Computed values

Task: estimate the r²SCAN result for orthorhombic Zr4CuO2 [Cmcm, no. 63].
Answer: zirconium 4d occupation number per atom 2.9, centroid of the occupied Zr 4d PDOS (EF = 0) -2.48 eV, copper 3d occupation number per atom 9.6, centroid of the occupied Cu 3d PDOS (EF = 0) -3.83 eV, oxygen 2p occupation number per atom 4.8 and centroid of the occupied O 2p PDOS (EF = 0) -7.27 eV

Task: estimate the r²SCAN result for Ca2AgAl [P4/mmm].
Answer: average Bader volume per Ca atom 15.1 Å³, average Bader volume per Ag atom 34.5 Å³ and average Bader volume per Al atom 37.0 Å³